DFT results

Q: What does harmonic transition-state theory on RPBE//rev-vdW-DF2 give for SiH2I2* dissociation to SiH2I* + I* on the (111) face of Si-terminated C54 TiSi2 carrying 5.9 I per nm² (cell cross-section 1.36 nm^2) (remark: the layer has a lower arrangement that the search missed; the surface itself rearranges; the reactant is unbound in this method, so this means little)?
A: The log10 of the forward rate coefficient in s⁻¹ at 200 °C is -10.5, the log10 of the forward rate coefficient in s⁻¹ at 300 °C is -6.6 and the log10 of the forward rate coefficient in s⁻¹ at 400 °C is -3.9.

Q: What does harmonic transition-state theory on RPBE//rev-vdW-DF2 give for the step Zr(C2H5)F3* + H* -> ZrF3* + C2H6* over Al-terminated D0₂₃ ZrAl3(110) (remark: the saddle is only one stage's, and another may be higher; DFT didn't follow the whole path)?
A: The 200 °C forward rate constant per site at unit coverages, log10(k/s⁻¹) is 7.1, the 300 °C forward rate constant per site at unit coverages, log10(k/s⁻¹) is 8.2, the 400 °C forward rate constant per site at unit coverages, log10(k/s⁻¹) is 9.0 and the log10 of the site-normalized backward rate constant in s⁻¹ at unit coverages, 300 °C is 4.8.